Simulation summary

PBEsol predicts that Cs₂PtF₆ (space group Fm-3m, cubic) (in the unit cell of Cs₂NiF₆) has a me* of 2.47 m_0.
rMGGAC predicts that PO₂ (space group P2₁/c, monoclinic) has a me* of 1.86 m_0.